HSE12s predicts that a (110)-oriented film of Ag3 Cu1 (thickness ≈ 8 Å, indexed as {100} in the underlying cubic cell) (remark: doubtful) has a workfunction of 3.94 eV.